Simulation summary

[r2SCAN] hexagonal Ti3SiC2 (titanium silicocarbide) in P63/mmc: energy of formation = -0.96 eV per atom